bare m-HfO2(-111) surface, surface O atom (bonded to 2 Hf, and to Ga of the adsorbate; level with the adsorbate-free surface's top heavy atom) beside the adsorbed product of the step GaEt3 → GaEt2* + Et*, surface coverage 0.76 nm⁻²; r2SCAN ΔSCF on r2SCAN+rVV10 geometries (remark: its lab check passed, but had no case like this; the product may have lower forms); binding energy Eb of the oxygen 1s level with respect to the vacuum level of the surface without adsorbates (calibrated to one measured line) 534.85 eV; O 1s chemical shift referenced to the substrate's own O 1s line -0.64 eV; initial-state contribution to the substrate-referenced oxygen 1s binding-energy shift -0.78 eV; O 1s core-level shift from the substrate line (final-state part only) 0.14 eV
hydroxylated β-Ga2O3(010), with 5.8 terminal OH and 5.8 bridging OH per nm², O atom (in C4H13N2OSn; bonded to H and Sn, and to Ga of the surface) of the adsorbed product of the step O-Sn(NMe2)3* + H2O → O-Sn(NMe2)2(OH)* + HNMe2 (earlier: Sn(NMe2)4 binds at O-H and loses NMe2 as HNMe2), coverage 0.73 per nm²; r2SCAN ΔSCF on r2SCAN+rVV10 geometries (remark: its lab check passed, but had no case like this; the product may have lower forms); binding energy Eb of the oxygen 1s level with respect to the vacuum level of the surface without adsorbates (calibrated to one measured line) 536.74 eV; O 1s chemical shift referenced to the substrate's own O 1s line 1.00 eV; initial-state contribution to the substrate-referenced oxygen 1s binding-energy shift 0.31 eV; O 1s core-level shift from the substrate line (final-state part only) 0.69 eV
amorphous InGaZnO4 with 6.9 OH per nm², surface O atom (bonded to Ga, and to Sn of the adsorbate; 0.7 Å above the adsorbate-free surface's top heavy atom) beside the adsorbed product of the step O-H* + O-Sn(NMe2)3* → (O)2Sn(NMe2)2* + HNMe2 (earlier: Sn(NMe2)4 binds at O-H and loses NMe2 as HNMe2), coverage 0.86 per nm²; HSE06 ΔSCF on r2SCAN+rVV10 geometries (remark: its lab check passed, but had no case like this; one small patch, and a learned potential made the glass; the surface is metastable, as it has a lower form; the product may have lower forms); binding energy Eb of the oxygen 1s level with respect to the vacuum level of the surface without adsorbates (calibrated to one measured line) 534.68 eV; O 1s chemical shift referenced to the substrate's own O 1s line 0.15 eV
stack of HfO2 (monoclinic, (010) orientation) between TiN(001) electrodes with its oxygen content raised by 7.5 atoms/nm², O atom (bonded to 1 Al at 1.83 Å and 2 Hf at 2.02 to 2.19 Å; bonded to the added Al; 1.9 Å into the monoclinic HfO2(010) from the electrode's outer plane) at Al on Ti's site (in the electrode's outer plane) in a stack; PBEsol ΔSCF on r2SCAN geometries (remark: atoms' shifts narrowly missed their lab check; one small model of the interface; the oxide's binding energies are probably too high); O 1s XPS peak position in binding energy (EF = 0, calibrated to one measured peak) 530.22 eV
hydroxylated (0001) slab of hexagonal La2O3 (OH coverage: 10.0 nm⁻²), O atom (in CHO2; bonded to C, and to La of the surface; accepting an H bond from O) of the adsorbed product of the step OH* + HCOOH → O2CH* + H2O, surface coverage 0.83 nm⁻²; PBEsol ΔSCF on r2SCAN+rVV10 geometries (remark: its lab check passed, but had no case like this; one of several forms of this termination; the surface is metastable, as it has a lower form; the product may have lower forms; a little less sure, as it converged slowly); binding energy Eb of the oxygen 1s level with respect to the vacuum level of the surface without adsorbates (calibrated to one measured line) 535.94 eV
(001)-oriented anatase TiO2 after surface hydroxylation (4.7 × 10¹⁴ terminal OH groups/cm²), surface O atom (bonded to H and Ti, and to Hf of the adsorbate; 0.3 Å above the adsorbate-free surface's top heavy atom) beside intact adsorbed HfF4, surface coverage 0.78 nm⁻²; r2SCAN ΔSCF on r2SCAN+rVV10 geometries (remark: its lab check passed, but had no case like this; the real surface's full reconstruction is left out); binding energy Eb of the oxygen 1s level with respect to the vacuum level of the surface without adsorbates (calibrated to one measured line) 537.34 eV; O 1s chemical shift referenced to the substrate's own O 1s line 1.69 eV; initial-state contribution to the substrate-referenced oxygen 1s binding-energy shift 0.18 eV; O 1s core-level shift from the substrate line (final-state part only) 1.51 eV
fluorinated α-Al2O3(1-102), with 8.2 terminal F and 8.2 bridging F per nm², surface O atom (bonded to 3 Al; 2.4 Å below the adsorbate-free surface's top heavy atom) beside reacted HfCl4 (split into Cl3Hf (on F) and Cl (on Al)), coverage 0.82 per nm²; PBEsol ΔSCF on r2SCAN+rVV10 geometries (remark: its lab check passed, but had no case like this; the surface is metastable, as it has a lower form; other products may be lower); binding energy Eb of the oxygen 1s level with respect to the vacuum level of the surface without adsorbates (calibrated to one measured line) 539.83 eV; O 1s chemical shift referenced to the substrate's own O 1s line -1.15 eV
bare m-ZrO2(-111) surface, O atom (bonded to C; 5.3 Å above the adsorbate-free surface's top heavy atom) of intact adsorbed W(CO)6, surface coverage 0.75 nm⁻²; PBEsol ΔSCF on r2SCAN+rVV10 geometries (remark: its lab check passed, but had no case like this); binding energy Eb of the oxygen 1s level with respect to the vacuum level of the surface without adsorbates (calibrated to one measured line) 537.74 eV; O 1s chemical shift referenced to the substrate's own O 1s line 2.41 eV
α-cristobalite SiO2(101) with a surface OCH3 density of 4.9 nm⁻², surface O atom (bonded to H and Si; donating an H bond to O; 1.2 Å below the adsorbate-free surface's top heavy atom) beside reacted H2O (split into CH4O (with CH3 from the slab, with no bond to the surface) and H (on O)), surface coverage 0.61 nm⁻²; HSE06 ΔSCF on r2SCAN+rVV10 geometries (remark: its lab check passed, but had no case like this; other products may be lower); binding energy Eb of the oxygen 1s level with respect to the vacuum level of the surface without adsorbates (calibrated to one measured line) 536.59 eV; O 1s chemical shift referenced to the substrate's own O 1s line -0.21 eV
NH/TiN(111) (1 ML, bulk-continuation N sites), O atom (in CO2; bonded to C; accepting 2 H bonds from N) of reacted CO2 (turned into CHNO2 (with NH from the slab, on Ti)), surface coverage 1.08 nm⁻²; PBEsol ΔSCF on r2SCAN+rVV10 geometries (remark: its lab check passed, but had no case like this; an idealized termination; other products may be lower); O 1s core-level binding energy (CLBE, Fermi-level reference, aligned to one measured peak) 530.97 eV
clean β-Si3N4(0001) surface, O atom (in C3H7O; bonded to C, and to Si of the surface) of reacted iPrOH (split into C3H7O (on Si) and H (on N)), surface coverage 0.67 nm⁻²; HSE06 ΔSCF on r2SCAN+rVV10 geometries (remark: its lab check passed, but had no case like this; the surface is metastable, as it has a lower form; other products may be lower); binding energy Eb of the oxygen 1s level with respect to the vacuum level of the surface without adsorbates (calibrated to one measured line) 536.91 eV
O-covered Ir(111) (0.25 ML, fcc sites, 2×2), O atom (bonded to C; one of 2 alike) of intact adsorbed Co(CO)3(NO), surface coverage 0.98 nm⁻²; r2SCAN ΔSCF on r2SCAN+rVV10 geometries (remark: its lab check passed, but had no case like this; partly dissociated, with a bond stretched by over 18%; at best metastable, as a reacted form is lower); O 1s core-level binding energy (CLBE, Fermi-level reference, aligned to one measured peak) 532.52 eV
hydroxylated wurtzite ZnO(10-10) with 3.0 terminal OH, 3.0 bridging OH and 3.0 H2O per nm², surface O atom (bonded to H and 3 Zn; donating an H bond to O; 1.8 Å below the adsorbate-free surface's top heavy atom) beside reacted acetylacetone (enol) (split into C5H7O2 (on Zn) and H (on O)), surface coverage 0.75 nm⁻²; r2SCAN ΔSCF on r2SCAN+rVV10 geometries (remark: other products may be lower); binding energy Eb of the oxygen 1s level with respect to the vacuum level of the surface without adsorbates (calibrated to one measured line) 536.55 eV; O 1s chemical shift referenced to the substrate's own O 1s line 1.60 eV; initial-state contribution to the substrate-referenced oxygen 1s binding-energy shift 0.63 eV; O 1s core-level shift from the substrate line (final-state part only) 0.97 eV